Q: What does r²SCAN+rVV10 give for ZrSnS4 (space group C2/m, no. 12)?
A: The elastic stiffness constant C46 is -13.8 GPa.